Computed values

Crystal & Space group & Functional & B$_{0}$ [GPa] & experiment \\
\hline
cubic BTO & - & PBEsol & 177 & bulk modulus 200 GPa (cubic perovskite) \\
rhombohedral ordered AlP$_{0.6}$As$_{0.4}$ & R3m & MACE-MPA-0 (machine-learned potential) & 92 & - \\
monoclinic CuCo & C2/m & PET-OMat-S (machine-learned potential) & 169 & - \\
InGaAlN3 & Cm & PBEsol & 171 & - \\
orthorhombic Ge$_{2}$N$_{2}$O & Cmc2$_{1}$ & MACE-MPA-0 (machine-learned potential) & 81 & - \\
GaBNP & Pmn21 & PET-OMat-S (machine-learned potential) & 151 & - \\
orthorhombic Nb$_{4}$Ta$_{4}$CP$_{7}$ & Imm2 & PET-OMat-S (machine-learned potential) & 195 & - \\
monoclinic InTlP$_{2}$S$_{7}$ & C2 & PBE & 13 & - \\